DFT results

According to r2SCAN on HSE06 geometries, the Al–vacancy complex (Al<sub>Si</sub>–V<sub>O</sub>) in alpha-quartz SiO<sub>2</sub> (space group P3<sub>2</sub>21) (charge 0, spin 1/2, about C1 symmetry, nucleus: O with 1 Si at 1.60 Å and 1 Al at 1.68 Å, 3.35 Å from the atom with the most spin) (remark: this charge is never the stable one) has an oxygen-17 quadrupole coupling constant (QCC) of -3.49 MHz and a spin density integrated over the atom's Voronoi cell of 0.034 electrons.
According to r2SCAN on HSE06 geometries, N on O's site next to a vacancy of O in alpha-Al2O3 (space group R-3c) (charge 0, spin 1/2, about C1 symmetry, nucleus: O with 4 Al at 1.88 to 2.00 Å, 1.94 Å from the atom with the most spin) has an oxygen-17 quadrupole coupling constant (QCC) of 2.86 MHz and a spin density integrated over the atom's Voronoi cell of 0.031 electrons.